Simulation summary

Q: What does r²SCAN+SOC give for In2LiPd (Fm-3m, no. 225) (remark: not checked against measurements)?
A: The Drude plasma frequency squared, (ħω_p,D)² is 48.0 eV².

Task: estimate the HSE06 result for a substitutional F impurity at the C site (F_C) in 4H-CSi (P6_3mc, no. 186) (4H polytype, charge +2, spin 1/2, on the quasi-cubic site of C, about Cs symmetry, nucleus: Si with 4 C at 1.88 to 1.89 Å, 3.14 Å from the atom with the most spin) (remark: this charge is never the stable one; the isotropic part lacks core polarization).
Answer: eigenvalue of A(²⁹Si) closest to zero -107 MHz, median-magnitude eigenvalue of A(²⁹Si) -107 MHz and largest-magnitude principal component of A(²⁹Si) -110 MHz